Computed values

r²SCAN gives Si on C's site near the interface of nitrided SiO2 on the polar faces of 4H-SiC (0.7 Å into the 4H-SiC from interface 1, the Si face, (0001), of 4H-SiC against nitrided SiO2, at a site bonded to 4 Si) (remark: one site in one model; a metastable level in HSE06; includes a wider rearrangement of the stack; its rebonding leaves an atom further out short of a bond; not converged with the cell's size; the same calculation in HSE06 missed its lab check) a (+4/+3) charge transition level above the VBM of 4H-SiC of 0.01 eV.